Simulation summary

We ran r2SCAN+rVV10 on ScTi2O3 (space group P-62m, #189) and found that its titanium quadrupole asymmetry parameter is 0.00 and its magnitude of the ⁴⁹Ti quadrupolar coupling eQV_zz/h is 8.37 MHz.